Simulation summary

| crystal | symmetry | functional | K_0 [GPa] | measured |
|---|---|---|---|---|
| InAlO3 | Cm | SevenNet-0 (machine-learned potential) | 96 | - |
| Sc8AlGaN10 | P-1 | SevenNet-0 (machine-learned potential) | 206 | - |
| ordered Mg0.5Zn0.5CuO2 | Pmmm | DFT-PBEsol | 187 | - |
| ScAlO3 | R-3 | DFT (LDA) | 223 | ScAlO3 (GdFeO3-type perovskite, Pnma): bulk modulus 218 GPa (isothermal, from high-pressure compression) |
| CoAu | P4/mmm | RPBE | 147 | - |
| Cd2TeSe | P-4m2 | DFT (LDA) | 52 | - |
| Al4As3PO16 | I-4 | MACE-MPA-0+D3(BJ) (machine-learned potential) | 20 | - |
| In3GaS4 | P3m1 | PBE+D3(BJ) | 31 | - |
| Be4La2YScO10 | P1 | SevenNet-l3i5 (machine-learned potential) | 84 | - |
| Zn6Se2STe3 | P31m | WC | 66 | - |
| Cu3TaS2Te2 | Cmm2 | PET-OMat-S (machine-learned potential) | 34 | - |
| Y3ScIn4Al4N12 | P3m1 | SevenNet-0+D3(BJ) (machine-learned potential) | 178 | - |